First-principles data

With GGA-PBE, we obtain for ScGaAl2N4 (Pm) (-0.8% biaxial strain in the (001) plane) a lowest zone-centre optic mode frequency (negative when imaginary) of 141.6 cm^-1, a mean high-frequency relative permittivity of 5.529 and a polarization-averaged long-wavelength refractive index of 2.351.
With SevenNet-0+D3(BJ) (machine-learned potential), we obtain for wurtzite GaP (P63mc) (+1% uniaxial strain along [11-20]) a lowest zone-centre optic mode frequency (negative when imaginary) of 79.00 cm^-1.
With PBE+D3(BJ), we obtain for HfTe2 (P-3m1) (-1% biaxial strain in the (0001) plane) a lowest zone-centre optic mode frequency (negative when imaginary) of 103.6 cm^-1.
With r²SCAN, we obtain for NiHg₄ (Im3̄m) (1.5 GPa) a lowest zone-centre optic mode frequency (negative when imaginary) of 34.34 cm^-1.